First-principles data

| formula | theory | interface energy [J/m²] |
|---|---|---|
| Ge(110)–HfRh interface | r2SCAN meta-GGA | 0.27 |
| GaN(10-10)–LaCu<sub>2</sub> interface | r2SCAN meta-GGA | 0.22 |
| InAs(100)–MoNi<sub>3</sub> interface | r2SCAN meta-GGA | 0.84 |
| GaP(110)–Sr interface | r2SCAN meta-GGA | -1.52 |
| Si(110)–Zr<sub>3</sub>Cu<sub>4</sub>Si<sub>2</sub> interface | r2SCAN meta-GGA | 0.66 |
| c-BN(001)–Ta<sub>3</sub>Sn interface | r2SCAN meta-GGA | 3.54 |
| AlGaSb<sub>2</sub>(001)–Y interface | r2SCAN meta-GGA | -2.36 |
| InAlAs<sub>2</sub>(001)–Y interface | r2SCAN meta-GGA | -2.77 |